We ran r²SCAN+rVV10 on a Hf atom (in C11H22HfN3; bonded to 3 N and 5 C, and to N of the surface) of reacted HfCp(NMe2)3 (split into C11H22HfN3 (on N and Si) and H (on N)) on bare (0001)-oriented β-Si3N4 surface (surface coverage 0.67 nm⁻²) (remark: the surface is metastable, as it has a lower form; other products may be lower) and found that its smallest bond length d(Hf–N) is 2.09 angstrom, its longest Hf–N bond length is 2.37 angstrom, its smallest bond length d(Hf–C) is 2.47 angstrom, its longest Hf–C bond length is 2.53 angstrom, its Hf–N bond length to the surface is 2.34 angstrom and its height h above the top non-H atom of the adsorbate-free slab is 2.3 angstrom.